Calculated properties

HSE06 predicts that Cl on C's site next to Sc on Si's site in 4H-SiC (P63mc) (4H polytype, charge +1, spin 1/2, on the quasi-cubic site of C and the quasi-cubic site of Si, about Cs symmetry, nucleus: Cl with 3 Si at 2.24 to 2.53 Å and 1 Sc at 2.49 Å, part of the defect, 2.53 Å from the atom with the most spin) (remark: the isotropic part lacks core polarization; in a test radical the isotropic part was over 25% off the all-electron value) has a smallest-magnitude principal component of A(³⁵Cl) of 79.5 MHz, a principal component of A(³⁵Cl) with the second-largest magnitude of 80.0 MHz and a ³⁵Cl principal hyperfine coupling constant of largest magnitude of 84.3 MHz.